DFT results

MgSnO in Pmmm, no. 47 by r2SCAN+rVV10 => crystal density 5.75 g cm⁻³, decomposition energy (negative if stable) 59 meV per atom, E_coh per atom 4.67 eV/atom, D(EF) 0.17 per eV per atom
Sr5O3 in P4/nmm, no. 129 by r²SCAN => crystal density 3.71 g cm⁻³, decomposition energy (negative if stable) 42 meV per atom, E_coh per atom 4.38 eV/atom, D(EF) 0.16 per eV per atom
BaCaPtAs2 in C2/m by r²SCAN => crystal density 6.72 g cm⁻³, decomposition energy (negative if stable) 54 meV per atom, E_coh per atom 4.27 eV/atom
Ga2GeSb in P-3m1 by r2SCAN+rVV10 => crystal density 5.80 g cm⁻³, decomposition energy (negative if stable) 152 meV per atom, E_coh per atom 3.18 eV/atom, D(EF) 0.25 per eV per atom